HISS+SOC predicts that RuRh2Pt intermetallic (space group I4/mmm, tetragonal) has a calculated VBM–CBM gap of 0.0 eV.
r²SCAN gives Zr6MnBi2 intermetallic (space group P-62m, hexagonal) a calculated VBM–CBM gap of 0.0 eV.
HISS gives the (100) surface of iridium silicide IrSi (space group P2_1/c, monoclinic) (16.8 Å thin film) a calculated VBM–CBM gap of 0.0 eV.
HSE06 gives full-Heusler ScPd2Pb a calculated VBM–CBM gap of 0.0 eV.
As measured, bulk ZrAl3 (tetragonal, I4/mmm) has a band gap of 0 eV (a metal, no gap). HSE06 gives the cubic ZrAl3 (111) surface (9.4 Å thin film) a calculated VBM–CBM gap of 0.0 eV.
r2SCANh gives BaAl2Po4 (space group I422) a calculated VBM–CBM gap of 1.8 eV.
PBEsol gives the (101) surface of VNi8 intermetallic (space group I4/mmm, tetragonal) (9.4 Å thin film) a calculated VBM–CBM gap of 0.0 eV.
r²SCAN predicts that the (010) surface of In2GaP2Sb (space group Imm2) (6.3 Å film) has a calculated VBM–CBM gap of 0.4 eV.